{"compound": "the gas-phase reaction Ge(NEtMe)2 → Ge(NHMe)(NEtMe) + C2H4", "method": "CCSD(T)//PBE0-D3(BJ)", "remark": "not checked against measurements", "ΔH‡ (298 K), one step [kJ/mol]": 280.7}
{"compound": "amorphous InGaZnO4 (a-InGaZnO4)", "system": "O atom (bonded to 1 In, 1 Ga and 2 Zn at 1.95 to 2.10 Å), defect-free, melt-quenched sample 1", "method": "r2SCAN with semicore states", "remark": "such values missed their lab check; a learned potential made the glass", "¹⁷O quadrupole coupling constant (C_Q) [MHz]": -1.82}
{"compound": "bare Ru(0001) surface", "system": "reaction HfCp(NMe2)3 → Hf(C5H5)(NMe2)2* + NMe2* (HfCp(NMe2)3 = (cyclopentadienyl)tris(dimethylamido)hafnium) at a full inhibitor layer of trimethylamine (bound by NMe3 → C3H8N* + ½ H2; 3.2 per nm²), surface cell area 1.57 nm²", "method": "optB88-vdW//r2SCAN+rVV10", "remark": "not checked against measurements; from a constrained structure, not a true saddle; the inhibitors move aside, over an unknown barrier", "TS energy relative to separated reactants [eV]": 1.69, "surface reaction barrier starting from the adsorbed state [eV]": 2.68, "change in transition-state energy on inhibition, inhibited minus uninhibited, most favourable site on each surface [eV]": 3.40}
{"compound": "LaRh3B2", "space_group": "P6/mmm, hexagonal", "system": "cell and coordinates from the r²SCAN meta-GGA", "method": "HSE06 hybrid DFT", "(ρ₀λ)_a, constant mean free path [×10⁻¹⁶ Ω m²]": 23.0, "(ρ₀λ)_c, constant mean free path [×10⁻¹⁶ Ω m²]": 5.38, "resistivity times electron mean free path (same λ for all states, from the directional mean of the conductivity) [×10⁻¹⁶ Ω m²]": 11.0}
{"compound": "bare bixbyite In2O3(111)", "system": "ligand transfer O* + TiF4 → O-TiF3* + F*, which hands F to a top In atom (originally bonded to 5 O), 1.78 nm² cell", "method": "HSE06-D3(BJ)//r2SCAN+rVV10", "remark": "not checked against measurements; the ligand ends on another atom", "reaction energy relative to the separated reactants [eV]": -1.53, "energy of reaction at the most stable site found, referenced to the separated reactants [eV]": -1.99}
{"compound": "gas-phase bond fission of ZrCl4(PH3) yielding ZrCl3(PH3) + Cl", "method": "PBE0-D3(BJ)//ωB97X-D3(BJ)", "remark": "not checked against measurements", "dissociation energy at 0 K [eV]": 4.64}
{"compound": "hafnia (HfO2)", "space_group": "Pca2_1, orthorhombic", "system": "Br at the O position (Br(O)), Wyckoff 4a site, coordinated by 3 Hf and 1 O, mean neighbour distance 2.21 Å", "method": "r2SCAN meta-GGA", "nearest-neighbor Br-Hf distance (charge state +1) [angstrom]": 2.43, "displacement of Br from the lattice site in charge state +1 [angstrom]": 0.32}
{"compound": "non-crystalline Al2O3", "system": "reaction Al-O + HCl → Al-Cl + H-O of one molecule with one Al-O bond, scission of a representative 1.79 Å bond, with 4 O around the attacked aluminum and 3 Al around the leaving oxygen, whose other bonds lie 125° and 134° from it", "method": "r2SCAN+rVV10", "remark": "a learned potential made the glass; other bonds change too; the molecule falls apart with no barrier", "zero-point vibrational energy correction to the reaction energy (isolated molecule and bare glass as reactants) [eV]": 0.18}
{"compound": "adsorbed Al(CH2CHCH2)(C2H5)2 on Al/Rh-terminated RhAl(110)", "method": "RPBE//rev-vdW-DF2", "remark": "the same calculation in rev-vdW-DF2 missed its lab check", "binding energy to the surface (negative if bound) [eV]": -0.56, "formation energy w.r.t. Al(s) + CH4(g) + H2(g) [eV]": 6.38}
{"compound": "reaction MoO2Cl2(g) + SiHCl3(g) → MoO2(SiCl3)Cl(g) + HCl(g)", "method": "ωB97M-V//ωB97X-D3(BJ)", "Eckart tunneling coefficient of the highest-lying transition state at 100 °C": 1.2, "Eckart tunneling coefficient of the highest-lying transition state at 200 °C": 1.1, "Eckart tunneling coefficient of the highest-lying transition state at 300 °C": 1.1, "Eckart tunneling coefficient of the highest-lying transition state at 400 °C": 1.1}
{"compound": "Zr2Ni3Si4", "space_group": "Cmce", "system": "r2SCAN structure, axes a < c < b", "method": "LAK + Boltzmann transport with a constant mean free path", "remark": "the same calculation in r2SCAN missed its lab check; so anisotropic that a polycrystal's value can lie far from the mean", "1/(e·abs(mean R_H)) at 295 K [×10²² cm⁻³]": 1.87, "μ_Hall/ℓ (T = 295 K, MFP ℓ in nm) [cm2/V·s]": 1.59}
{"compound": "Mo((CH3)3CN)2Cl2 adsorbed on Mo(110)", "method": "detailed balance with unit sticking on optB88-vdW//rev-vdW-DF2", "remark": "the same calculation in rev-vdW-DF2 missed its lab check on binding energies; some starts fell apart, so it may be short-lived", "log10 k_des(200 °C) in s⁻¹": -39.0, "log10 k_des(300 °C) in s⁻¹": -28.7, "log10 k_des(400 °C) in s⁻¹": -21.5}
{"compound": "polar orthorhombic (Pca21) ZrO2 with Gd on 6.25% of the cation sites and Nb on 6.25% of the cation sites", "system": "stress-free, one quasi-random Zr28Gd2Nb2O64 cell, uniform polarization reversal with the polar and spacer layers swapping roles", "method": "DFT (PBEsol)", "remark": "not checked against measurements", "polarisation switching barrier [meV per formula unit]": 31.8, "E_reversed − E_initial (dopants fixed in place) [meV per formula unit]": -1.8, "half the switched polarization along c [μC/cm²]": 53.9}
{"compound": "neutral Mo atom interacting with a second neutral Mo atom in vacuum", "system": "lowest electronic state found, unrestricted calculation", "method": "scalar-relativistic LDA", "remark": "unlike r2SCAN's", "number of spin-up minus spin-down electrons with the atoms 0.3 Å apart": 0.00, "number of spin-up minus spin-down electrons with the atoms 0.4 Å apart": 2, "number of spin-up minus spin-down electrons with the atoms 0.5 Å apart": 0.00, "number of spin-up minus spin-down electrons with the atoms 0.7 Å apart": 0.00}
{"compound": "the reaction SiH3Br* → SiH2Br* + H* on Si-terminated tetragonal MoSi2(112)", "method": "harmonic transition-state theory on rev-vdW-DF2", "remark": "this method missed its lab check on barriers", "base-10 logarithm of the forward reaction rate constant in s⁻¹ at 200 °C": 7.4, "base-10 logarithm of the forward reaction rate constant in s⁻¹ at 300 °C": 8.1, "base-10 logarithm of the forward reaction rate constant in s⁻¹ at 400 °C": 8.6, "log10 of the site-normalized backward rate constant in s⁻¹ at unit coverages, 300 °C": -0.8, "common logarithm of the reaction probability per molecule striking the surface from the gas at 300 °C": -4.1}
{"compound": "nickel–lanthanum neutral-atom pair in isolation", "system": "lowest state found, a positive value means La is the positive end of the dipole", "method": "scalar-relativistic r2SCAN", "dipole moment at a separation of 0.3 Å [D]": 0.26, "dipole moment at a separation of 0.35 Å [D]": 0.47, "dipole moment at a separation of 0.4 Å [D]": 0.13, "dipole moment at a separation of 0.45 Å [D]": 0.19, "dipole moment at a separation of 0.5 Å [D]": -0.08, "dipole moment at a separation of 0.6 Å [D]": -1.26}
{"compound": "In,Nb-codoped polar orthorhombic ZrO2 (Pca2₁) with 6.25% In and 6.25% Nb on the cation sites", "system": "stress-free, single Zr28In2Nb2O64 special quasirandom structure, collective polarization reversal through the nonpolar tetragonal intermediate", "method": "HSE06 on r2SCAN+rVV10 geometries", "calculated bandgap (at the transition state) [eV]": 4.82}
{"compound": "bare NiSi(010), in the setting Pnma, whose b is the shortest axis", "system": "C atom (bonded to 2 O and C, and to Si of the surface) of intact adsorbed CF3COOH, coverage 0.89 per nm²", "method": "RPBE ΔSCF on r2SCAN+rVV10 geometries", "remark": "not checked against measurements; the thin slab distorts; the surface is metastable, as it has a lower form; at best metastable, as a reacted form is lower", "ΔBE(C 1s) vs. C bonded to 2 O and C in CF3COOH(g) after adding Φ of the adsorbate-free surface [eV]": -4.29}
{"compound": "gas-phase reaction CoCp2 + HF → CoCpF + CpH", "method": "PBE0-D3(BJ)", "remark": "not checked against measurements; a ground state's spin is unsure", "298 K reaction enthalpy [kJ/mol]": 52.4, "reaction entropy ΔS_r (298 K, 1 bar) [J/(mol K)]": 55}
{"compound": "the reaction CH3NCCH2* → CH3N* + CH2C* on Al/Ni-terminated NiAl(110)", "method": "harmonic transition-state theory on r2SCAN+rVV10//rev-vdW-DF2", "remark": "the same calculation in rev-vdW-DF2 missed its lab check on barriers", "base-10 logarithm of the forward reaction rate constant in s⁻¹ at 200 °C": 1.0, "base-10 logarithm of the forward reaction rate constant in s⁻¹ at 300 °C": 3.1, "base-10 logarithm of the forward reaction rate constant in s⁻¹ at 400 °C": 4.6, "log10 of the site-normalized backward rate constant in s⁻¹ at unit coverages, 300 °C": 1.7, "common logarithm of the reaction probability per molecule striking the surface from the gas at 300 °C": 0.0}
{"compound": "interstitial F in a stack of amorphous HfO2 between Pt(111) electrodes", "system": "1.9 Å from the electrode's outer plane at interface 1, 9.9×10¹³ per cm²", "method": "HSE06 hybrid DFT", "remark": "one site in one model; only metastable here; run without spin", "Bader charge transfer from defect to electrode, in electrons gained by the electrode": -0.52, "QTAIM atomic charge of F [e]": -0.80}
{"compound": "aqueous Si–N hydrolysis of the Si(NH2)3-NHSiH3 cluster model of SiN_x with water as the attacking species", "system": "associative pathway in pure water, 3 extra explicit H2O", "method": "LC-ωPBE-D3(BJ)/SMD//B3LYP-D4", "remark": "this method missed its lab check", "free energy of the Si–N bond-breaking transition state TS4 relative to the isolated reactants at 25 °C [kJ/mol]": 20.7, "ΔG(separated reactants → product complex) at 25 °C [kJ/mol]": -43.3}
{"compound": "gaseous Mo(CO)4(PH3)", "system": "name: tetracarbonyl(phosphine)molybdenum", "method": "ωB97X-D3(BJ)", "ZPE [eV]": 1.672}
{"compound": "reaction of MoO2Br2 with HCOOH to form MoO2(HCOO)Br and HBr in the gas phase", "method": "r2SCAN-D4//ωB97X-D3(BJ)", "remark": "the same calculation in ωB97M-V missed its lab check on transition metals' reaction enthalpies", "ΔH_r(T = 298 K) [kJ/mol]": 27.5}
{"compound": "CH2CHC(a) → CHCHC(a) + H(a) on the Si-terminated (111) face of NiSi2", "method": "rev-vdW-DF2", "TS C···H distance (bond cleavage) [angstrom]": 1.56, "magnitude of the imaginary vibrational wavenumber at the saddle point, slab kept rigid [1/cm]": 1300, "Bader charge on the adsorbate in the transition state (net) [e]": -2.06, "ZPE difference between transition state and initial state [eV]": -0.19}
{"compound": "pristine Co(0001)", "system": "surface Co atom (bonded to 9 Co, and to Mo of the adsorbate; 0.2 Å below the adsorbate-free surface's top heavy atom) beside the adsorbed product of the step MoF6 → MoF5* + F*, adsorption density 1.19 nm⁻²", "method": "PBEsol ΔSCF on r2SCAN+rVV10 geometries", "remark": "its lab check passed, but had no case like this; the product may have lower forms; about the mean of a spin-split line", "E_B(Co 2p3/2) − E_B(substrate Co 2p3/2) [eV]": -0.12}
{"compound": "pristine Cu(111)", "system": "surface Cu atom (bonded to H and 9 Cu, and to Si of the adsorbate; 0.1 Å above the adsorbate-free surface's top heavy atom) beside reacted SiHCl3 (split into Cl2HSi (on Cu) and Cl (on Cu)), adsorption density 1.14 nm⁻²", "method": "r2SCAN ΔSCF on r2SCAN+rVV10 geometries", "remark": "its lab check passed, but had no case like this; other products may be lower", "Cu 2p3/2 core-level binding energy relative to E_F (calibrated against one experimental peak) [eV]": 933.10, "E_B(Cu 2p3/2) − E_B(substrate Cu 2p3/2) [eV]": 0.30, "Cu 2p3/2 core-level shift excluding final-state screening, relative to the same line of the substrate [eV]": 0.41, "core-hole screening contribution to the Cu 2p3/2 BE shift relative to the substrate signal [eV]": -0.11}
{"compound": "the fcc Rh(001) / 6.9 C atoms per nm² / fcc Rh(001) junction", "system": "listed from the bottom up, close-packed rows parallel", "method": "PBEsol + Landauer transport", "remark": "the same calculation in r2SCAN missed its lab check on sharp joins of pure metals; an idealized interface", "RA product [fΩ m²]": 0.189, "average probability of electron reflection [%]": 30.8, "Landauer–Büttiker conductance per unit area [×10¹⁵ S/m²]": 1.629}
{"compound": "SiH2(NHtBu)2 adsorbed on α-cristobalite SiO2(101) with 2.4 OSiMe3 and 2.4 OH per nm²", "system": "coverage 0.61 × 10¹⁴ cm⁻², molecular state", "method": "RPBE-D3//r2SCAN+rVV10", "remark": "not checked against measurements; distant slab atoms move, so it may depend on the cell's size; one of several forms of this termination", "ΔE_ads (negative means binding) [eV]": -0.53}
{"compound": "La,Gd-codoped polar orthorhombic (Pca2_1) HfO2 with La on 6.25% and Gd on 6.25% of the cation sites and compensating vacancies on 3.12% of the O sites", "system": "σ = 0, Hf28La2Gd2O62 SQS (one configuration), monodomain, direction 1 = longest axis, direction 3 = +P defined from the fluorite structure", "method": "DFT (PBEsol)", "remark": "not checked against measurements", "C44 [GPa]": 62, "C55 [GPa]": 63, "C66 [GPa]": 84}
{"compound": "the third transition state in the aqueous cleavage of the Si-O bond of Si(OH)2F-OSiH3 (a cluster model of SiO2) by H2O2 (keeping its O-O bond)", "system": "3 further explicit waters, etchant at 1 mol/L, associative path; at this point: Si-O breaks", "method": "ωB97M-V/SMD//B3LYP-D4", "Wiberg bond index of the Si–O bond to the leaving group": 0.19, "central Si atomic charge (IAO) [e]": 1.96, "partial charge on the leaving oxygen from intrinsic atomic orbital analysis [e]": -0.88}
{"compound": "amorphous ternary oxide containing indium and zinc in a mole ratio of 1 to 2", "system": "Zn atom (bonded to 4 O at 1.95 to 2.13 Å), defect-free, melt-quenched sample 1", "method": "HSE06 on r2SCAN geometries", "remark": "such values missed their lab check; a learned potential made the glass", "⁶⁷Zn quadrupole coupling constant (C_Q) [MHz]": 23.1}